| Crystal | System | Method | Remark | Rh 3d5/2 binding energy (referenced to the Fermi level, calibrated to one measured line) [eV] | XPS chemical shift of Rh 3d5/2 from the substrate component [eV] | Initial-state component of the Rh 3d5/2 binding energy shift with respect to the substrate line [eV] | Final-state component of the Rh 3d5/2 CLS (referenced to the substrate line) [eV] |
|---|---|---|---|---|---|---|---|
| bare Rh(111) | surface Rh atom (bonded to 9 Rh, and to Si and Br of the adsorbate; 0.2 Å above the adsorbate-free surface's top heavy atom) beside reacted SiBr4 (split into BrSi (on Rh) and 3 × Br (on Rh)), coverage 1.01 per nm² | r²SCAN ΔSCF on r²SCAN+rVV10 geometries | its lab check passed, but had no case like this; other products may be lower | 306.96 | -0.26 | -0.41 | 0.15 |